First-principles data

We ran r2SCAN0+SOC on Ge2As2O in Cmc21 and found that its computed band gap is 2.3 eV.
When AgCu2Al3 in P-3m1 is calculated with PBEsol, the computed band gap is 0.0 eV.
We ran DD-r2SCANH on MgCdZn2S4 in P-42m and found that its computed band gap is 3.8 eV.
When SnGeS2Se2 in C2 is calculated with r²SCAN (remark: doubtful: so small a gap may close between the k-points), the computed band gap is 0.1 eV.